Crystal  Space group  Method  Incompressibility [GPa]
Ti3Cu2ZnGa6  Cmmm  r²SCAN+rVV10  131
CaTe₂O₇  Imma, orthorhombic  r2SCAN meta-GGA  119
La₃ScNi₃Pt  Pmm2, orthorhombic  r2SCAN meta-GGA  63
Cs₂NiW₃O₁₂  R32, rhombohedral  r²SCAN+U  125
Mg3ZnIn8S16  P-4m2  r²SCAN+rVV10  76
ordered SnSe₀.₅S₁.₅  R3̄m, rhombohedral  r²SCAN+rVV10  46
TaMo₄  I4/mmm, tetragonal  r2SCAN meta-GGA  261
Li₄Sr₂CaGe₂N₆  Cm, monoclinic  r2SCAN meta-GGA  73
Mo₃Sb  P4/nmm, tetragonal  r2SCAN meta-GGA  99
MgHfF₆  R3̄, rhombohedral  r2SCAN meta-GGA  12
ZrVReO₈  P2₁, monoclinic  r²SCAN+rVV10  64
TlBaBiTeO₆  P4/nmm, tetragonal  r2SCAN meta-GGA  122
ordered CoAs₀.₂₅P₀.₇₅  P2₁/m, monoclinic  r2SCAN meta-GGA  187
Ti3Ta3Ru8Sn2  Pm-3m  r²SCAN+rVV10  246
Os₃Ga₂Sb₅  I4̄3m, cubic  r²SCAN+rVV10  152
Ba₂Sr₆LaAsS₈  P4₂/mnm, tetragonal  r²SCAN+rVV10  53